{"formula": "Ir", "sg": "Fm-3m", "case": "P on Ir's site at the 1/2⟨110⟩ 60° dislocation, Burgers vector 1/2⟨110⟩, line along ⟨110⟩, glide plane (111), one defect per 8.1 Å of line", "xc": "PBEsol", "distance of the lowest-energy site from the dislocation core centre [Å]": 3.3}